- Cs2TlCl3 in Immm, +1.5% biaxial strain in the (001) plane: DFT-r2SCAN E(ε) − E(0) 1.330 meV per atom, average in-plane stress (tensile positive) 0.353 GPa
- Na2SnTeO6 in R3, +2% uniaxial strain along [0001]: DFT-PBEsol E(ε) − E(0) 1.256 meV per atom, σ_uniaxial (tensile > 0) 1.502 GPa
- barium triselenide (BaSe3) in P-421m, +3.6% uniaxial strain along [100]: DFT-PBEsol E(ε) − E(0) 3.671 meV per atom, σ_uniaxial (tensile > 0) 1.196 GPa
- AuAlS2 in P2/c, +2.25% uniaxial strain along [001]: DFT-PBEsol E(ε) − E(0) 3.151 meV per atom, σ_uniaxial (tensile > 0) 2.398 GPa
- stannite CuZn2InS4 in I-42m, +2.4% uniaxial strain along [110], other dimensions held: PET-MAD-S 1.6 (machine-learned potential) E(ε) − E(0) 4.138 meV per atom, σ_uniaxial (tensile > 0) 2.667 GPa
- CsAcF4 in P4/mmm, +1% uniaxial strain along [001]: SevenNet-l3i5 (machine-learned potential) E(ε) − E(0) 0.394 meV per atom, σ_uniaxial (tensile > 0) 0.583 GPa
- La4S2TeSeH4 in C2/m, +2.4% biaxial strain in the (001) plane, other dimensions held: DFT-r2SCAN E(ε) − E(0) 12.20 meV per atom, average in-plane stress (tensile positive) 3.885 GPa
- GaAl3As3Sb in P3m1, -1.2% biaxial strain in the (0001) plane: PET-MAD-S 1.6 (machine-learned potential) E(ε) − E(0) 3.162 meV per atom, average in-plane stress (tensile positive) -1.751 GPa
- In2GaP2As in I-4m2, -1.5% biaxial strain in the (001) plane: BEEF-vdW E(ε) − E(0) 3.369 meV per atom, average in-plane stress (tensile positive) -1.373 GPa
- Pb3SeTe2 in Immm, -1% biaxial strain in the (001) plane: GFN1-xTB (tight binding) E(ε) − E(0) 3.262 meV per atom, average in-plane stress (tensile positive) -1.843 GPa
- half-Heusler TiPtGe in F-43m, +3% biaxial strain in the (110) plane: TPSS E(ε) − E(0) 22.65 meV per atom, average in-plane stress (tensile positive) 6.703 GPa
- stannite-type Cu2CdSiTe4, +1% biaxial strain in the (001) plane: DFT-PBEsol E(ε) − E(0) 1.072 meV per atom, average in-plane stress (tensile positive) 0.625 GPa
- D03 Cu3Al, -1% biaxial strain in the (111) plane: EAM (force field) E(ε) − E(0) 1.962 meV per atom, average in-plane stress (tensile positive) -2.403 GPa
- AlBN2 in Pm, +3.6% biaxial strain in the (100) plane: rev-vdW-DF2 E(ε) − E(0) 19.13 meV per atom, average in-plane stress (tensile positive) 8.230 GPa
- K2PtSe2 in Immm, +1.5% shear strain between [100] and [010]: DFT-r2SCAN E(ε) − E(0) 0.385 meV per atom, τ_shear 0.303 GPa
- Cu2HgSnTe4 in I-42m, +0.75% biaxial strain in the (001) plane: DFT-PBEsol E(ε) − E(0) 0.544 meV per atom, average in-plane stress (tensile positive) 0.397 GPa
- Zn2GaPN4 in I-4, +2% biaxial strain in the (001) plane: optPBE-vdW E(ε) − E(0) 6.084 meV per atom, average in-plane stress (tensile positive) 4.375 GPa
- ZnAlSbTe in R3m, +2% uniaxial strain along [1-100], other dimensions held: DFT-r2SCAN E(ε) − E(0) 3.368 meV per atom, σ_uniaxial (tensile > 0) 1.828 GPa
- orthorhombic perovskite barium metatitanate, +2.25% shear strain between [001] and [010]: PET-OMat-S (machine-learned potential) E(ε) − E(0) 0.280 meV per atom, τ_shear 0.281 GPa
- Ba2InO3Br in P4/nmm, +2% biaxial strain in the (001) plane: DFT-PBEsol E(ε) − E(0) 6.802 meV per atom, average in-plane stress (tensile positive) 2.716 GPa
- LaGaSe2 in P21, +1% biaxial strain in the (001) plane: DFT-PBEsol E(ε) − E(0) 1.818 meV per atom, average in-plane stress (tensile positive) 1.205 GPa
- Cs2GeP2 in Ibam, -1.2% biaxial strain in the (100) plane: DFT (LDA) E(ε) − E(0) 1.844 meV per atom, average in-plane stress (tensile positive) -0.757 GPa
- BaCa2Br6 in P-31m, +2.4% uniaxial strain along [0001]: DFT-PBEsol E(ε) − E(0) 0.734 meV per atom, σ_uniaxial (tensile > 0) 0.277 GPa
- Cu2InGaS4 in I-4, +5.4% shear strain between [001] and [110]: PET-OMat-S (machine-learned potential) E(ε) − E(0) 7.524 meV per atom, τ_shear 2.223 GPa
- VPd3 in Pm-3m, +1.6% biaxial strain in the (111) plane: DFT-r2SCAN (remark: not the ground state; doubtful) E(ε) − E(0) 8.259 meV per atom
- BaSrO4 in Cmmm, +0.5% biaxial strain in the (100) plane: DFT-PBEsol E(ε) − E(0) 0.230 meV per atom, average in-plane stress (tensile positive) 0.821 GPa
- MgB2GeN4 in I-42m, -2.4% uniaxial strain along [100]: DFT-PBEsol E(ε) − E(0) 3.567 meV per atom, σ_uniaxial (tensile > 0) -5.482 GPa
- lithium hydroselenide (LiHSe) in Cc, -1.6% uniaxial strain along [001]: DFT-PBEsol E(ε) − E(0) 0.350 meV per atom, σ_uniaxial (tensile > 0) -0.398 GPa
- GaAl3N3As in Pm, -0.8% uniaxial strain along [100]: PET-OMat-S (machine-learned potential) E(ε) − E(0) 0.594 meV per atom, σ_uniaxial (tensile > 0) -1.742 GPa
- BeZn3Te4 in I-42m, +2% biaxial strain in the (001) plane: DFT-PBEsol E(ε) − E(0) 4.705 meV per atom, average in-plane stress (tensile positive) 1.401 GPa
- InGa2Al3Sb6 in P3m1, -2% biaxial strain in the (11-20) plane: PET-MAD-S 1.6+D3(BJ) (machine-learned potential) E(ε) − E(0) 7.713 meV per atom, average in-plane stress (tensile positive) -2.126 GPa
- ZnGa2SeSTe2 in P1, -2% biaxial strain in the (100) plane: MACE-MPA-0+D3(BJ) (machine-learned potential) E(ε) − E(0) 4.924 meV per atom, average in-plane stress (tensile positive) -1.534 GPa